DFT results

Crystal; Case; Method; Remark; Specific resistance for spin-up electrons [fΩ m²]; AR_↓ [fΩ m²]
Co_Ni substitution at the Σ3 (111)[1-10] STGB in CsCl-type NiAl; 7.04 solute atoms per nm²; r2SCAN + Landauer transport; "this method missed its lab check on pure metals' clean boundaries; what a magnetic solute adds depends strongly on the functional; the functionals differ on the solute's moment; may not be converged"; 1.50; 3.76